With PET-OMAD-S (machine-learned potential), we obtain for Nb2V3Al (space group R-3m) a bulk modulus of 159 GPa.
Calculations on PtAlSn (space group F-43m) with HSE06 hybrid DFT yield a bulk modulus of 133 GPa.
With BLYP+D3(BJ), we obtain for CaBi2O6 (space group P-31m) (remark: doubtful: it relaxed to a cell whose proportions differ from the given one's by over 8%) a bulk modulus of 82 GPa.
Calculations on W2Zr2S7Se (space group P3m1) with rVV10 yield a bulk modulus of 50 GPa.
With PET-OMat-S (machine-learned potential), we obtain for CaAgAl6 (space group P4/mmm) a bulk modulus of 63 GPa.
With PET-OMat-S (machine-learned potential), we obtain for V2Fe3Al (space group P4/mmm) a bulk modulus of 186 GPa.
With DFT (PBEsol), we obtain for HfNb3C4 (space group Pm-3m) a bulk modulus of 306 GPa.
Calculations on MgCdO2 (space group Pmmn) with r2SCAN meta-GGA yield a bulk modulus of 156 GPa.
With DFT-LDA, we obtain for Sn2AsS (space group R-3m) a bulk modulus of 69 GPa.
Calculations on In4Ga3Sb7 (space group R3m) with PET-OMAD-S (machine-learned potential) yield a bulk modulus of 44 GPa.
With PET-OMat-S (machine-learned potential), we obtain for ZrTiV2N2 (space group Pm) a bulk modulus of 194 GPa.
With DFT-LDA, we obtain for RhNiAl2 (space group Fm-3m) a bulk modulus of 201 GPa.
Calculations on MgPt2Ga (space group I4/mmm) with HSE06 hybrid DFT yield a bulk modulus of 169 GPa.
Calculations on BiGaSeO6 (space group P312) with DFT (PBEsol) yield a bulk modulus of 152 GPa.
With SevenNet-l3i5 (machine-learned potential), we obtain for AgCuF6 (space group P312) a bulk modulus of 52 GPa.
With Hartree-Fock, we obtain for Zn2Sb2O7 (space group C2/m) a bulk modulus of 99 GPa.
With DFT (PBEsol), we obtain for Sc4Ga3N7 (space group R-3m) a bulk modulus of 216 GPa.
With DFT (PBEsol), we obtain for W2MoPt (space group P4/mmm) a bulk modulus of 310 GPa.
Calculations on Cs2TeCl4Br2 (space group I4/mmm) with HISS yield a bulk modulus of 9 GPa.
With DFT-LDA, we obtain for LiYPtSi (space group F-43m) a bulk modulus of 123 GPa.
With DFT (PBEsol), we obtain for WVSi4 (space group P4/nmm) a bulk modulus of 208 GPa.
With DFT (PBEsol), we obtain for Al4N3P (space group Pmm2) a bulk modulus of 153 GPa.
With DFT (PBEsol), we obtain for TaW (space group Fd-3m) a bulk modulus of 265 GPa.
Calculations on CaMg2Sb2O8 (space group P-3) with MACE-MPA-0 (machine-learned potential) yield a bulk modulus of 69 GPa.
Calculations on Ba2SbH (space group P4/nmm) with DFT (PBEsol) yield a bulk modulus of 33 GPa.
Calculations on SrYRu2Ge2 (space group P4mm) with PET-OMAD-S (machine-learned potential) yield a bulk modulus of 63 GPa.
With SevenNet-0 (machine-learned potential), we obtain for Ta2Nb4AsP5 (space group Cm) a bulk modulus of 184 GPa.
With r2SCAN meta-GGA, we obtain for YInTe2 (space group Amm2) a bulk modulus of 50 GPa.
With SevenNet-0 (machine-learned potential), we obtain for CrAl2Ga2 (space group Fmmm) a bulk modulus of 109 GPa.
Calculations on TaNb2Pd3 (space group P4/mmm) with DFT (PBEsol) yield a bulk modulus of 219 GPa.
With DFT (PBEsol), we obtain for SrCa3Sb8 (space group Cm) a bulk modulus of 36 GPa.
With MACE-MPA-0 (machine-learned potential), we obtain for ZrPtAg (space group I4mm) a bulk modulus of 143 GPa.